Computed values

According to revTPSS, rock salt ZrN (Fm$\bar{3}$m, no. 225) (uniaxial strain ε = -2.4% along [001]) has a mean density of states in a window of roughly ±0.2 eV centred on E$_{F}$ of 0.323 states/eV per atom, an average v$_{F}$ of 10.30 10⁵ m/s, an E$_{strained}$ − E$_{unstrained}$ of 13.52 meV/atom and a σ$_{uniaxial}$ (tensile > 0) of -15.15 GPa.
According to PBEsol, V3Cr (Fm-3m) has a mean density of states in a window of roughly ±0.2 eV centred on E$_{F}$ of 1.405 states/eV per atom and an average v$_{F}$ of 4.013 10⁵ m/s.
According to r2SCAN+rVV10, SnSeTe (P$\bar{3}$m1, no. 164) (using the TiSeTe cell parameters) has a mean density of states in a window of roughly ±0.2 eV centred on E$_{F}$ of 0.404 states/eV per atom.
According to r2SCAN-L, IrNiCuAl$_{3}$ (P4mm, no. 99) has a mean density of states in a window of roughly ±0.2 eV centred on E$_{F}$ of 0.229 states/eV per atom.
At the r2SCAN level, Pt$_{4}$GaSi (P4/mmm, no. 123) shows a mean density of states in a window of roughly ±0.2 eV centred on E$_{F}$ of 0.147 states/eV per atom, a ħω_p (directional average) of 6.116 eV, an ab-plane unscreened plasma frequency of 6.104 eV, an unscreened plasma frequency along c of 6.139 eV, a ⟨ρλ⟩ (orientational average) of 17.58 10⁻¹⁶ Ω m² and a resistivity–mean free path product in the basal plane of 17.76 10⁻¹⁶ Ω m².
At the r2SCAN level, TaW$_{2}$Nb$_{2}$ (I4/mmm, no. 139) shows a mean density of states in a window of roughly ±0.2 eV centred on E$_{F}$ of 0.846 states/eV per atom, a ħω_p (directional average) of 7.182 eV, an ab-plane unscreened plasma frequency of 7.580 eV, an unscreened plasma frequency along c of 6.311 eV, a ⟨ρλ⟩ (orientational average) of 6.513 10⁻¹⁶ Ω m² and a resistivity–mean free path product in the basal plane of 5.774 10⁻¹⁶ Ω m².
At the SCAN level, RuHfK$_{2}$O$_{6}$ (Fm$\bar{3}$m) (remark: doubtful: the run may have ended in a false, metastable or unconverged electronic or spin state) shows a mean density of states in a window of roughly ±0.2 eV centred on E$_{F}$ of 0.518 states/eV per atom and a largest atomic spin magnetic moment of 0.002 μB.
According to LDA+SOC, Sr$_{2}$PdGe (Amm2, no. 38) has a mean density of states in a window of roughly ±0.2 eV centred on E$_{F}$ of 0.588 states/eV per atom and an average v$_{F}$ of 3.582 10⁵ m/s.
According to BEEF-vdW, MnRh$_{2}$Ga (Fm$\bar{3}$m, no. 225) has a mean density of states in a window of roughly ±0.2 eV centred on E$_{F}$ of 0.700 states/eV per atom, an average v$_{F}$ of 2.345 10⁵ m/s, a spin polarization near E$_{F}$ of 74.32 % and a largest atomic spin magnetic moment of 3.557 μB.
At the TPSS level, Rh$_{5}$Pt (P4/mmm, no. 123) (using the Pd$_{5}$Pt cell parameters) shows a mean density of states in a window of roughly ±0.2 eV centred on E$_{F}$ of 1.590 states/eV per atom.
According to HSEsol, PtIrNi$_{2}$Al$_{4}$ (Pmm2, no. 25) (remark: doubtful: the k-mesh, or the interpolation on it, may be too coarse) has a mean density of states in a window of roughly ±0.2 eV centred on E$_{F}$ of 0.204 states/eV per atom.
According to LDA, Fe$_{2}$CoSi (F$\bar{4}$3m, no. 216) (using the Fe$_{2}$CoGe cell parameters) has a mean density of states in a window of roughly ±0.2 eV centred on E$_{F}$ of 0.610 states/eV per atom, an average v$_{F}$ of 3.277 10⁵ m/s, a spin polarization near E$_{F}$ of 1.65 % and a largest atomic spin magnetic moment of 2.788 μB.
At the SCAN level, Ti$_{2}$CSi MAX phase (+1.5% (0001) biaxial strain, out-of-plane dimension fixed) shows a mean density of states in a window of roughly ±0.2 eV centred on E$_{F}$ of 0.386 states/eV per atom, an E$_{strained}$ − E$_{unstrained}$ of 7.377 meV/atom and an avg. in-plane stress (+ = tension) of 5.545 GPa.
According to r2SCAN+rVV10, Ta$_{2}$HfVN$_{4}$ (P4mm, no. 99) has a mean density of states in a window of roughly ±0.2 eV centred on E$_{F}$ of 0.458 states/eV per atom.
At the optB86b-vdW+SOC level, TiLi$_{2}$ (P6/mmm, no. 191) shows a mean density of states in a window of roughly ±0.2 eV centred on E$_{F}$ of 0.899 states/eV per atom.
According to PBEsol, GaB$_{2}$NSb$_{2}$ (P3m1, no. 156) has a mean density of states in a window of roughly ±0.2 eV centred on E$_{F}$ of 0.086 states/eV per atom, a Voigt–Reuss–Hill shear modulus of 68.11 GPa, a VRH Young's modulus of 167.7 GPa, a stiffness matrix element C11 of 205.3 GPa, a stiffness matrix element C12 of 62.40 GPa and a stiffness matrix element C13 of 38.68 GPa.
According to revTPSS, Ti$_{2}$C (P$\bar{3}$m1, no. 164) has a mean density of states in a window of roughly ±0.2 eV centred on E$_{F}$ of 0.765 states/eV per atom and an average v$_{F}$ of 2.478 10⁵ m/s.
At the LDA level, α-ThSi2-type LaGe$_{2}$ shows a mean density of states in a window of roughly ±0.2 eV centred on E$_{F}$ of 0.339 states/eV per atom.
At the PBEsol level, LiIn$_{2}$BiS$_{2}$ (I$\bar{4}$m2, no. 119) shows a mean density of states in a window of roughly ±0.2 eV centred on E$_{F}$ of 0.156 states/eV per atom, a Voigt–Reuss–Hill shear modulus of 12.24 GPa, a VRH Young's modulus of 32.83 GPa, a stiffness matrix element C11 of 66.75 GPa, a stiffness matrix element C12 of 32.71 GPa and a stiffness matrix element C13 of 31.15 GPa.
At the PBEsol level, AgF2 (P21/c) (+0.5% biaxial strain in the (001) plane) shows a mean density of states in a window of roughly ±0.2 eV centred on E$_{F}$ of 0.441 states/eV per atom, an E$_{strained}$ − E$_{unstrained}$ of 0.062 meV/atom and an avg. in-plane stress (+ = tension) of 0.130 GPa.
According to r2SCAN+D3(BJ), NbW$_{2}$S$_{4}$Te$_{2}$ (Cm, no. 8) has a mean density of states in a window of roughly ±0.2 eV centred on E$_{F}$ of 0.353 states/eV per atom.
At the TASK level, TlSiTe$_{3}$ (P$\bar{3}$1m, no. 162) shows a mean density of states in a window of roughly ±0.2 eV centred on E$_{F}$ of 0.239 states/eV per atom.
According to revTPSS, ordered GaP$_{0.5}$Sb$_{0.5}$ (R3m, no. 160) has a mean density of states in a window of roughly ±0.2 eV centred on E$_{F}$ of 0.031 states/eV per atom.
At the vdW-DF3-opt1 level, PtTe (R$\bar{3}$m, no. 166) (uniaxial strain ε = -2.4% along [1$\bar{1}$00]) shows a mean density of states in a window of roughly ±0.2 eV centred on E$_{F}$ of 0.473 states/eV per atom and an average v$_{F}$ of 7.843 10⁵ m/s.
At the v2-sregTM level, Mo6Sn2O (P-3m1) shows a mean density of states in a window of roughly ±0.2 eV centred on E$_{F}$ of 0.646 states/eV per atom.
At the LAK level, WSi (P4/nmm, no. 129) shows a mean density of states in a window of roughly ±0.2 eV centred on E$_{F}$ of 0.220 states/eV per atom and an average v$_{F}$ of 5.255 10⁵ m/s.
At the r2SCAN level, MgPtPd$_{2}$ (P4/mmm, no. 123) shows a mean density of states in a window of roughly ±0.2 eV centred on E$_{F}$ of 0.929 states/eV per atom and an average v$_{F}$ of 3.880 10⁵ m/s.
According to HISS, TiW$_{3}$ (P4/mmm, no. 123) has a mean density of states in a window of roughly ±0.2 eV centred on E$_{F}$ of 0.676 states/eV per atom and an average v$_{F}$ of 6.000 10⁵ m/s.
At the optB88-vdW level, LaNi$_{3}$Cu$_{2}$ (P6/mmm, no. 191) (under biaxial strain of +2.4% in the (0001) plane) shows a mean density of states in a window of roughly ±0.2 eV centred on E$_{F}$ of 0.600 states/eV per atom, an E$_{strained}$ − E$_{unstrained}$ of 10.32 meV/atom and an avg. in-plane stress (+ = tension) of 4.746 GPa.
At the HSE06 level, VMo (Fd$\bar{3}$m, no. 227) shows a mean density of states in a window of roughly ±0.2 eV centred on E$_{F}$ of 0.704 states/eV per atom, an average v$_{F}$ of 6.277 10⁵ m/s, a Voigt–Reuss–Hill shear modulus of 28.13 GPa, a VRH Young's modulus of 81.34 GPa, a stiffness matrix element C11 of 400.5 GPa and a stiffness matrix element C12 of 174.8 GPa.
At the HSE12s level, MoRuIrO$_{6}$ (P3m1, no. 156) (+1% (0001) biaxial strain, out-of-plane dimension fixed) shows a mean density of states in a window of roughly ±0.2 eV centred on E$_{F}$ of 0.166 states/eV per atom, a spin polarization near E$_{F}$ of 29.96 %, a largest atomic spin magnetic moment of 1.414 μB, an E$_{strained}$ − E$_{unstrained}$ of 4.680 meV/atom and an avg. in-plane stress (+ = tension) of 7.776 GPa.
At the LDA level, In$_{3}$BP$_{4}$ (Pmm2, no. 25) (using the Ga$_{3}$BP$_{4}$ cell parameters) shows a mean density of states in a window of roughly ±0.2 eV centred on E$_{F}$ of 0.057 states/eV per atom.